First-principles data

With r2SCAN+SOC, we obtain for Ti4GaGe7 (space group C2) a DOS within ~0.4 eV of EF of 0.273 states/eV per atom. With PET-MAD-S 1.6 (machine-learned potential), we obtain for Ba3SrPd2Ag6Ga8 (space group #42) an isotropic aggregate VS of 1.713 km/s and a Debye temperature ΘD from the average sound velocity of 202.8 K. Calculations on a MgCo4Ga3(11-20) slab (space group #166) (t_film = 10.1 Å) with HISS yield an E_vac − EF of 4.4 eV. With r2SCAN meta-GGA, we obtain for the neutral La vacancy in La2Au3ZnGa4 (space group #115) (30-site supercell) a DOS within ~0.4 eV of EF of 0.449 states/eV per atom. Calculations on BaPd2Ge (space group R-3m) with MS1 yield a calculated Eg of 0.0 eV. Calculations on Sb replacing Zn (next to 2 S and 2 Se) in Cd2Zn3S2Se3 (space group #44) (sublattice concentration 1/9) with r2SCAN+D4 yield a net spin magnetic moment per cell of 0.960 μB and a largest single-site spin moment (m_max) of 0.292 μB. Calculations on Sb replacing Bi in LuBiO3 (space group #161) (doped with 25% antimony) with SCAN0 yield a calculated widest DOS gap near the Fermi level EF of 5.266 eV and a calculated occupied-unoccupied gap of 5.266 eV. With r2SCAN+D3(BJ)-ATM, we obtain for Na replacing Ca in CaCuPtGe2 (space group #119) (sublattice concentration 1/5) a substitution energy of 1.7 eV.